First-principles data

Within ωB97X-D3(BJ), the TS of the protolysis BBr3(g) + CH3OH(g) → BBr2OCH3(g) + HBr(g) (S = 0 pathway) is found to have an incipient H–Br bond distance of 1.72 Å and a Mayer bond order of the developing hydrogen–bromine bond of 0.52.
the reactant-side complex (MoO2Br2 + SiH3OH → MoO2(OSiH3)Br + HBr, gas phase) (singlet; second reactant: a molecular model of a lone silanol, in its smallest model; surface modeled: silica) was studied in ωB97X-D3(BJ), where its H-Br bond distance (bond that forms during the reaction) equals 2.67 Å and its H-Br Mayer bond order (bond formed by the reaction) equals 0.00.
Within ωB97X-D3(BJ), the TS of the protolysis MoO2Br2(g) + N2H4(g) → MoO2(NH2NH)Br(g) + HBr(g) (S = 0 pathway, step 1 of 2) is found to have a H-Br bond distance (bond that forms during the reaction) of 2.07 Å and a H-Br Mayer bond order (bond formed by the reaction) of 0.29.
Within ωB97X-D3(BJ), the reactant complex of the gas-phase protolysis TiBr4 + H2O2 → Ti(OOH)Br3 + HBr (singlet) is found to have a H-Br bond distance (bond that forms during the reaction) of 2.41 Å and a H-Br Mayer bond order (bond formed by the reaction) of 0.07.
the TS of the protolysis SiBr4(g) + HI(g) → SiBr3I(g) + HBr(g) (S = 0 pathway) was studied in ωB97X-D3(BJ), where its incipient H–Br bond distance equals 1.94 Å and its Mayer bond order of the developing hydrogen–bromine bond equals 0.24.
the transition state of the gas-phase protolysis MoO2Br2 + HCOOH → MoO2(HCOO)Br + HBr (singlet path) was studied in ωB97X-D3(BJ), where its incipient H–Br bond distance equals 1.49 Å and its Mayer bond order of the developing hydrogen–bromine bond equals 0.80.
Within ωB97X-D3(BJ), the gas-phase reaction MoO2Br2 + HOSiH2OSiH2OH → MoO2(OSiH2OSiH2OH)Br + HBr (second reactant: a molecular model of a pair of neighbouring silanols; surface modeled: silica) is found to have a d(H–Br) of the new bond in the second product of 1.42 Å and a second-product Mayer bond order for the newly created H–Br bond of 0.99.